Simulation summary

With optB88-vdW//r2SCAN+rVV10, we obtain for an inhibitor layer of ethanethiol (bound by EtSH → C2H5S* + ½ H2) on clean Cu(111) (1.48 nm² surface unit cell) (remark: r2SCAN+rVV10 missed its lab check on layers' densities and losses) a saturation coverage (until sites run out or further molecules gain over 1.0 eV less than the first) of 6.1 molecules per nm².

Calculations on BH₃* + F* → BH₂* + HF* on Ir(211) with RPBE//rev-vdW-DF2 (remark: an earlier saddle may be higher) yield an activation barrier from the separately adsorbed reactants of 0.58 eV.